Q: What does DFT (PBE) give for LaCrS3 in Pnma?
A: The net magnetization is 0.00 Bohr magnetons per atom.

Task: estimate the DFT (r2SCAN) result for LaMn2Ga2 in I4/mmm.
Answer: net magnetization 0.00 Bohr magnetons per atom

Task: estimate the DFT (r2SCAN) result for Mg2Ge3O6(OH)4 in P1.
Answer: net magnetization 0.00 Bohr magnetons per atom

Task: estimate the DFT (r2SCAN) result for NaLiSe in Pnma.
Answer: net magnetization 0.00 Bohr magnetons per atom

Q: What does DFT (r2SCAN) give for wurtzite boron nitride?
A: The net magnetization is 0.00 Bohr magnetons per atom.

Task: estimate the r2SCAN+D4 result for AuAsTe in P212121.
Answer: net magnetization 0.00 Bohr magnetons per atom

Task: estimate the DFT (r2SCAN) result for GeSi2O6 in I-42d.
Answer: net magnetization 0.00 Bohr magnetons per atom

Task: estimate the DFT (r2SCAN) result for KMgAl2P3 in P42/mmc.
Answer: net magnetization 0.00 Bohr magnetons per atom